monoclinic gallium sesquioxide, arsenic-for-gallium substitution (As_Ga), charge +1, spin 1/2, on the Ga site with 4 O at a mean 1.84 Å, about Cs symmetry, nucleus: Ga with 6 O at 1.92 to 2.11 Å, 3.54 Å from the atom with the most spin, mean of 2 alike by PBEsol on HSE06 geometries (remark: this charge is never the stable one; the isotropic part lacks core polarization) → A_iso(⁶⁹Ga) 81.2 MHz, ⁶⁹Ga anisotropic hyperfine parameter b (A∥ = a + 2b) 2.31 MHz
wurtzite GaN (P63mc), As on N's site next to Ca on Ga's site, charge 0, spin 1/2, about C3v symmetry, nucleus: Ga with 4 N at 1.92 to 2.02 Å, 5.06 Å from the atom with the most spin, mean of 3 alike by PBEsol on HSE06 geometries (remark: the isotropic part lacks core polarization) → A_iso(⁶⁹Ga) -5.96 MHz, ⁶⁹Ga anisotropic hyperfine parameter b (A∥ = a + 2b) 1.64 MHz